Computed values

Crystal	System	Method	Remark	Lowest-energy charge state over the entire Si0.75Ge0.25 bandgap [e]
an O vacancy near the interface of HfO2/SiO2 on Si0.75Ge0.25(001) strained to Si	2.2 Å into the amorphous SiO2 from interface 1, the upper (001) face of Si0.75Ge0.25 against SiO2, at a site bonded to 2 Si	hybrid DFT (HSE06)	one site in one model; shallow levels aren't counted	0.00
a Si vacancy near the interface of SiO2 on Si0.75Ge0.25(001) strained to Si	2.0 Å into the Si0.75Ge0.25 from interface 2, at a site bonded to 4 Si	TASK	one site in one model; shallow levels aren't counted; the defect moves or rebonds away from this site; includes a wider rearrangement of the stack	0.00